Task: estimate the r2SCAN result for oxygen incorporated on the germanium sublattice (O(Ge)) in zinc blende GeSi (ordered model, charge -1, 1 unpaired electron, O relaxed off the site, like an interstitial beside a vacancy).
Answer: O displacement from the ideal lattice site 1.21 angstrom